Simulation summary

unsupported 8-cation-layer Hf₀.₅Zr₀.₅O₂ (1̄01) slab cleaved from the monoclinic P21/c phase, Hf and Zr planes interleaved one by one, top and bottom faces each gaining 1 O as peroxide per 35 Å² cell / r2SCAN on r2SCAN+rVV10 geometries (remark: not checked against measurements) / surface energy (mean of both faces, relative to the crystal and free O2 at 0 K) 1.59 J/m2 / relative energy (references: bulk monoclinic P21/c and free O₂, 0 K) 434.9 meV per cation / surface peroxide formation energy E_f per extra O atom (bare slab reference, O₂ reservoir, negative if favorable) 0.138 eV / absolute vacuum-level difference between the two surfaces 1.18 eV
substrate-free HfO₂ film with a thickness of 8 cation layers, cut parallel to the (110) plane of the polar Pca21 crystal, bulk P along [001], NH-substituted surfaces (3 O replaced per 36 Å² on each) / HSE06 on r2SCAN+rVV10 geometries (remark: not checked against measurements) / surface energy (mean of both faces, relative to the crystal and free NH3 and H2O at 0 K) 2.94 J/m2 / relative energy ΔE with the bulk m-phase (P21/c) and isolated NH₃ and H₂O at 0 K as reference states 907.9 meV per cation / energy of the uncleaved crystal above the bulk monoclinic phase (space group P21/c) 72.4 meV per cation / ΔE per O → NH substitution vs. the bare slab (NH₃ in, H₂O out, negative if favorable) 0.964 eV
a free-standing (100) film of 2 cation layers cut from antipolar orthorhombic (Pbca) ZrO2, indexed on a 10.1 × 5.3 × 5.1 Å cell, bare / one-shot HSE06 on r2SCAN+rVV10 orbitals and geometries (remark: not checked against measurements) / surface energy (mean of both faces) 1.59 J/m2 / ΔE vs. bulk monoclinic (P21/c) 1380.0 meV per cation / energy of the uncleaved crystal above the bulk monoclinic phase (space group P21/c) 54.5 meV per cation